{"compound": "clean TiN(100)", "system": "bis(tert-butylimido)bis(dimethylamido)molybdenum adsorbed on a full inhibitor layer of butylphosphonic acid (bound by BuPO3H2 → PC4H10O3* + ½ H2; 5.6 per nm²), 1.78 nm² cell, gas at 10 Pa", "method": "transition-state theory on optB88-vdW//r2SCAN+rVV10", "remark": "not checked against measurements; its electronic state is in doubt; with estimated vibrations", "common logarithm of the fraction of sites occupied by the intact molecule at equilibrium at 250 °C, disregarding reactions": -8.8}
{"compound": "reaction Rh(cod)(Cp)* → Rh(cyclo[CCHCHCHCH])(cod)* + H* on Rh(111) precovered with 1.3 (Cp) per nm²", "system": "1.57 nm² cell, cod: 1,5-cyclooctadiene", "method": "rev-vdW-DF2", "C-H bond length in the transition state (breaking bond) [Å]": 1.53, "ν_imag of the transition state (magnitude, slab frozen) [cm^-1]": 709, "net Bader charge on the adsorbate in the activated complex [e]": -0.05, "ZPE(TS) − ZPE(reactant state) [eV]": -0.16}
{"compound": "bare Cu(111)", "system": "reaction [C4H9S]* + SiH3(NiPr2) → NiPr2* + [C4H9S]SiH3 (SiH3(NiPr2) = (diisopropylamino)silane) at a full inhibitor layer of butanethiol (bound by BuSH → C4H9S* + ½ H2; 6.1 per nm²), less one molecule per cell,, 1.48 nm² cell", "method": "rev-vdW-DF2//r2SCAN+rVV10", "remark": "not checked against measurements; a surface atom is drawn up, over an unknown barrier; from a constrained structure, not a true saddle", "energy of the transition state with respect to the separated reactants [eV]": 2.94, "energy barrier with respect to the adsorbed state [eV]": 3.41}
{"compound": "IrAl", "space_group": "Pm-3m", "system": "free-standing 1.06 nm thick (110) film, 5 atomic layers, with 7.9 O atoms/nm² adsorbed in an ordered layer on the top face, 300 K, current along [1-10]", "method": "r2SCAN", "remark": "not checked against measurements", "G_ball/W (ΔE_F = -0.2 eV) [G₀/nm]": 3.93, "G_ball/W (ΔE_F = -0.1 eV) [G₀/nm]": 4.03, "G_ball/W (ΔE_F = +0.1 eV) [G₀/nm]": 3.85, "G_ball/W (ΔE_F = +0.2 eV) [G₀/nm]": 3.75}
{"compound": "a-InGaZnO4 obtained at a quenching rate of 270 K ps⁻¹", "system": "O atom (bonded to 1 In, 1 Ga and 1 Zn at 1.83 to 2.11 Å), defect-free, quenched sample 1", "method": "HSE06 on r2SCAN geometries", "remark": "such values missed their lab check; a learned potential made the glass", "¹⁷O NMR quadrupolar coupling parameter C_Q [MHz]": 5.31}
{"compound": "(101) surface of α-cristobalite SiO2 with a single-silanol density of 4.9 nm⁻²", "system": "C atom (in C12H29HfN3; bonded to H, N and C) of the adsorbed product of the step O-Hf(NEt2)3* + H → O-Hf(NEt2)2(NEtCHMe)* + H2 (earlier: Hf(NEt2)4 binds at O-H and loses NEt2 as HNEt2), coverage 0.61 per nm²", "method": "PBEsol ΔSCF on r2SCAN+rVV10 geometries", "remark": "not checked against measurements; the product may have lower forms; about the mean of a spin-split line", "core-level C 1s binding-energy shift (relative to C bonded to 2 H, N and C in gaseous Hf(NEt2)4) [eV]": -0.66}
{"compound": "gaseous C6H5Cl", "system": "name: chlorobenzene", "method": "B2GP-PLYP-D3(BJ)//ωB97X-D3(BJ)", "remark": "not checked against measurements; the ion is at best metastable", "adiabatic electron affinity (AEA) with a strongly stretched anion geometry [eV]": -0.35, "anion VDE (highly stretched anion) [eV]": 2.35}
{"compound": "the gas-phase dissociative ionization e⁻ + Bi(NMe2)3 → Bi(NMe2)2⁺ + NMe2 + 2 e⁻", "method": "B2GP-PLYP-D3(BJ)//ωB97X-D3(BJ)", "remark": "not checked against measurements", "thermodynamic threshold energy at 0 K [eV]": 7.97}
{"compound": "the gas-phase dissociation NbO2(OH)⁺ → NbO2⁺ + OH", "method": "ωB97M-V//ωB97X-D3(BJ)", "remark": "not checked against measurements", "0 K dissociation energy [eV]": 2.65}
{"compound": "amorphous SiBCN network in which 8% of the atoms are hydrogen (simulation cell Si28B24N54C8H10)", "system": "one Kr atom", "method": "r2SCAN+rVV10", "remark": "not checked against measurements; the glass is a bond-switching model", "median permeation barrier over 5 cells (highest point on the lowest-barrier path through the glass, relative to the free gas) [eV]": 2.20, "permeation barrier including zero-point energy, from the gas phase to the top of the easiest path through the glass (median over 5 cells) [eV]": 2.22}
{"compound": "AlAs(110) surface without adsorbates", "system": "reaction CBr4(g) → CBr3* + Br* (dissociative adsorption; CBr3 goes to the As atom and Br to the Al atom) at two bonded surface atoms (bare Al and bare As), 1.36 nm² cell", "method": "r2SCAN+rVV10", "product-state bond length of the newly formed C–As bond [Å]": 2.02, "product-state bond length of the newly formed Br–Al bond [Å]": 2.28}
{"compound": "bare Ru(0001) surface", "system": "surface Ru atom (bonded to H and 9 Ru, and to C and Si of the adsorbate; level with the adsorbate-free surface's top heavy atom) beside reacted SiMe2Cl2 (split into C2H6ClSi (on Ru) and Cl (on Ru)), coverage 0.99 per nm²", "method": "PBEsol ΔSCF on r2SCAN+rVV10 geometries", "remark": "its lab check passed, but had no case like this; other products may be lower", "Ru 3d5/2 BE (vs. E_F, one-point calibration to experiment) [eV]": 279.76, "Ru 3d5/2 binding energy shift relative to the substrate peak [eV]": -0.23}
{"compound": "elemental silicon (Si)", "space_group": "Fd-3m", "system": "Sn on Si's site at the 90° Shockley partial, Burgers vector 1/6⟨112⟩, line along ⟨110⟩, glide plane (111), core structure: glide set, with the single-period reconstruction, one defect per 15.4 Å of line", "method": "r2SCAN", "remark": "this method missed its lab check", "defect–dislocation interaction energy at defect charge q = 0, with attraction counted as positive [eV]": 0.48}
{"compound": "Zr5Sb4", "space_group": "P63/mcm", "system": "r2SCAN structure", "method": "LAK", "ρλ along the a axis at constant λ [×10⁻¹⁶ Ω m²]": 25.3, "ρλ along the c axis at constant λ [×10⁻¹⁶ Ω m²]": 12.7, "ρλ (constant λ, from direction-averaged σ) [×10⁻¹⁶ Ω m²]": 19.0}
{"compound": "gas-phase reaction SiMe3(NEtMe) → SiHMe3 + MeN=CHMe", "method": "ωB97M(2)//PBE0-D3(BJ)", "remark": "not checked against measurements", "ΔrH(298 K) [kJ mol⁻¹]": 127.6}
{"compound": "two-atom system of uncharged Te and Ba in free space", "system": "lowest electronic state found, positive if the Ba end is positive", "method": "scalar-relativistic r2SCAN", "electric dipole moment at an internuclear distance of 1.4 Å [D]": 3.15, "electric dipole moment at an internuclear distance of 1.5 Å [D]": 0.93, "electric dipole moment at an internuclear distance of 1.6 Å [D]": 1.26, "electric dipole moment at an internuclear distance of 1.8 Å [D]": 0.50, "electric dipole moment at an internuclear distance of 2 Å [D]": 3.53, "electric dipole moment at an internuclear distance of 2.2 Å [D]": 5.91}
{"compound": "gas-phase dissociation Ta(NEt2)2 → Ta(NEt2) + NEt2", "method": "B2GP-PLYP-D3(BJ)//ωB97X-D3(BJ)", "remark": "not checked against measurements; spin-contaminated", "bond strength (BDE, 0 K) [eV]": 4.15}
{"compound": "gas-phase dissociative electron attachment e⁻ + Ru(allyl)Br(CO)2 → RuBr(CO)2 + allyl⁻", "method": "ωB97M-V//ωB97X-D3(BJ)", "remark": "not checked against measurements", "thermodynamic threshold energy at 0 K [eV]": 1.84}
{"compound": "MoCl5 on hydroxylated α-Al2O3(0001) with 15.3 bridging OH per nm²", "system": "coverage 0.73 per nm², intact", "method": "ωB97M-V//r2SCAN+rVV10", "remark": "not checked against measurements; at best metastable, as a reacted form is lower in r2SCAN+rVV10; a bond of the surface opens", "E_ad (negative values indicate attraction to the surface) [eV]": -1.05}
{"compound": "the gas-phase dissociative electron attachment e⁻ + Hf(MeCp)(NMe2)3 → Hf(MeCp)(NMe2)2⁻ + NMe2", "method": "PBE0-D3(BJ)//ωB97X-D3(BJ)", "remark": "not checked against measurements", "thermodynamic threshold energy at 0 K [eV]": 3.70}
{"compound": "a-InGaZnO (In:Ga:Zn = 2:1:2)", "system": "O atom (bonded to 2 In and 2 Zn; to 2 In and 1 Zn without the defect; 3.61 Å from the defect) at interstitial H (charge -1; as H on metal; nearest metals Zn at 1.8 Å, In at 1.9 Å, Zn at 2.4 Å, In at 3.3 Å and Zn at 3.4 Å)", "method": "r2SCAN", "remark": "such values missed their lab check; a learned potential made the glass; usually not the lowest form at this charge; the sign means little, as η is near 1", "¹⁷O NMR quadrupolar coupling parameter C_Q [MHz]": 2.36, "asymmetry parameter of the nuclear quadrupole interaction": 0.99}
{"compound": "clean C54-TiSi2(001) surface", "system": "reaction Ru(cymene)(chd) → C16H21Ru* + H* (by C-H scission; Ru(cymene)(chd) = (1,3-cyclohexadiene)(p-cymene)ruthenium), 1.57 nm² cell, gas at 10 Pa", "method": "transition-state theory on optB88-vdW//r2SCAN+rVV10", "remark": "r2SCAN+rVV10 missed its lab check on sticking probabilities; a higher saddle may lie on the way; the adsorbed molecule has a nearly broken bond; the slab has a lower form", "Arrhenius E_a of the reaction from the adsorbed state at 250 °C [eV]": 0.26, "log10 of the forward rate constant from the adsorbed state (s⁻¹) at 250 °C": 10.7}
{"compound": "cadmium(II) sulfide (CdS)", "space_group": "P63mc", "system": "I1 stacking fault on (0001), repeated every 51 Å", "method": "r2SCAN", "remark": "not checked against measurements", "computed band-gap shrinkage [eV]": 0.010, "valence band edge shift with respect to the perfect crystal [eV]": 0.002, "conduction band offset relative to the perfect crystal (positive upward) [eV]": -0.007}
{"compound": "pristine Mo(110)", "system": "reaction PhNMe2 → C8H10N* + H* (by C-H scission; PhNMe2 = N,N-dimethylaniline), 1.12 nm² cell", "method": "optB88-vdW//r2SCAN+rVV10", "remark": "not checked against measurements", "reaction energy with the products still adsorbed, referenced to the separated reactants [eV]": -3.53}